Calculations on a neutral selenium vacancy (VSe) (site 1 of 6) in Pt3TaSe6Te2 [P3m1, No. 156] (36-atom cell, chemical potentials of the pure elements) with r2SCAN+rVV10 (remark: doubtful: it includes the strain energy of another functional's geometry) yield an E_f of 2.69 eV.

With r²SCAN, we obtain for a neutral iron vacancy (VFe) in Ni5Rh4Fe4 [P-1, No. 2] (26-atom cell, chemical potentials of the pure elements) an E_f of 2.08 eV.

With HSE06, we obtain for a neutral Si interstitial in GeSi13 [R3] (28-atom cell, Si-rich) (remark: doubtful: it includes the strain energy of another functional's geometry) an E_f of 4.27 eV.

Calculations on a neutral aluminum-on-antimony antisite (AlSb) (site 2 of 2) in Al7As4Sb3 [Imm2, No. 44] (28-atom cell, chemical potentials of the pure elements) with SOGGA yield an E_f of 2.66 eV.

Calculations on a neutral Pd vacancy (site 2 of 5) in Mg3Pd12Al [P4/mmm] (32-atom cell, from the pure elements) with GGA-PBEsol yield an E_f of 1.23 eV.

Calculations on a neutral indium-on-antimony antisite (InSb) (site 1 of 2) in In4Sb3Se [I-42m, No. 121] (32-atom cell, chemical potentials of the pure elements) with GGA-PBEsol yield an E_f of -0.25 eV.

Calculations on a neutral copper vacancy (VCu) in SnMnCuSe4 [Imma, No. 74] (28-atom cell, chemical potentials of the pure elements) with GGA-PBEsol yield an E_f of 0.18 eV.

With GGA-PBEsol, we obtain for a neutral tellurium self-interstitial (Te_i) in CsTe2O6 [Fd-3m, No. 227] (36-atom cell, chemical potentials of the pure elements) an E_f of 2.21 eV.

Calculations on a neutral fluorine self-interstitial (F_i) in VAg3F8 [C222, No. 21] (36-atom cell, chemical potentials of the pure elements) with HSE06 (remark: doubtful: it includes the strain energy of another functional's geometry) yield an E_f of -0.70 eV.

With r2SCAN+D3(BJ), we obtain for a neutral aluminum vacancy (VAl) (site 2 of 2) in Sn3Al2Zn3N8 [P-4, No. 81] (32-atom cell, chemical potentials of the pure elements) (remark: doubtful: the cell, or its vacuum, may be too small for this result) an E_f of 9.24 eV.

Calculations on a neutral indium vacancy (VIn) (4-fold site) in AlIn2N2As [P3m1, No. 156] (24-atom cell, chemical potentials of the pure elements) with PET-OMat-S (machine-learned potential) yield an E_f of 4.66 eV.

With r²SCAN, we obtain for a neutral Cs vacancy in CsRbMg2Sb2 [P4mm] (24-atom cell, from the pure elements) an E_f of 2.03 eV.

With GGA-PBEsol, we obtain for a neutral Si vacancy in Y2Pt5Si2 [P4/mmm] (36-atom cell, from the pure elements) an E_f of 2.42 eV.

Calculations on a neutral In-on-Fe antisite in TaFe4In [F-43m] (24-atom cell, from the pure elements) with MS-B86bl yield an E_f of 1.94 eV.

With r2SCAN+rVV10, we obtain for a neutral Ga vacancy (site 1 of 3) in Co6Ga5Ge [Cmmm] (36-atom cell, from the pure elements) (remark: doubtful: it includes the strain energy of another functional's geometry) an E_f of 2.00 eV.

With r2SCAN+SOC, we obtain for a neutral silver vacancy (VAg) in AuAgS2 [P2_1/c, No. 14] (32-atom cell, chemical potentials of the pure elements) (remark: doubtful: it includes the strain energy of another functional's geometry) an E_f of 1.07 eV.

With r²SCAN, we obtain for a neutral Cd-on-Hg antisite (site 2 of 2) in Cd2Hg3Te5 [Cm] (30-atom cell, from the pure elements) an E_f of -0.75 eV.

With GGA-PBEsol, we obtain for a neutral Y-on-Sc antisite in YScPd2 [Fm-3m] (32-atom cell, from the pure elements) an E_f of 0.02 eV.

Calculations on a neutral B interstitial in Pd2CuIn [P4/mmm] (32-atom cell, from the pure elements) with PET-OMAD-S (machine-learned potential) yield an E_f of 0.28 eV.

With r²SCAN, we obtain for a neutral molybdenum vacancy (VMo) in Ru2MoSi [P4/mmm, No. 123] (32-atom cell, chemical potentials of the pure elements) an E_f of 2.87 eV.

With HSE06, we obtain for a neutral selenium-on-tellurium antisite (SeTe) in Y8SiTe3Se3 [R-3m, No. 166] (30-atom cell, chemical potentials of the pure elements) (remark: doubtful: it includes the strain energy of another functional's geometry) an E_f of -0.76 eV.

With PET-OMAD-S (machine-learned potential), we obtain for a neutral titanium-on-tantalum antisite (TiTa) (6-fold site) in Ta3Ti3Si4 [C2, No. 5] (30-atom cell, chemical potentials of the pure elements) an E_f of -0.34 eV.

Calculations on a neutral vanadium self-interstitial in V2PtSe6 [C2/m, No. 12] (27-atom cell, chemical potentials of the pure elements) with HSE06+D3(BJ) (remark: doubtful: it includes the strain energy of another functional's geometry) yield an E_f of -3.13 eV.

With r²SCAN, we obtain for a neutral selenium vacancy (VSe) (site 3 of 3) in Pt3TeS2Se3 [P3m1, No. 156] (36-atom cell, chemical potentials of the pure elements) (remark: doubtful: it includes the strain energy of another functional's geometry) an E_f of 1.79 eV.